First-principles data

a mean-field microkinetic model on optB88-vdW//rev-vdW-DF2 (worse than guessing on published processes) run on NiAl growth by thermal ALD on mixed Al/Ni-terminated NiAl(110) with the pulse sequence Ni(iPrDAD)2–AlCl3–H2, doses: 10 Pa for 2 s then 100 Pa for 10 s then 100 Pa for 10 s, with 5 s purges, iPr-dad: 1,4-diisopropyl-1,4-diazabutadiene (remark: this model missed its lab check; the model has no sink for the precursor's carbon, so any that stays limits growth; no growth of NiAl, with solid C favoured; that may be false, as this functional puts deposition too far uphill; not yet steady) finished: net Al growth per cycle (100 °C) = 0.00 atoms/nm², net Ni growth per cycle (100 °C) = 0.067 atoms/nm²